DFT results

ZrWS4 in P2/m
functional: GFN1-xTB (tight binding)
remark: doubtful: it relaxed to a cell whose proportions differ from the given one's by over 8%
cell volume per atom: 19.0 Å³ per atom

Co$_{3}$Al in #164, -3% uniaxial strain along [11-20], other dimensions held
functional: PBE
electronic DOS in a window of about ±0.4 eV centered on the Fermi energy: 0.980 states/eV per atom
maximum spin magnetic moment on a single atom: 1.702 μB
ΔE vs. the undeformed cell: 10.25 meV per atom
σ (uniaxial, tension positive): -10.07 GPa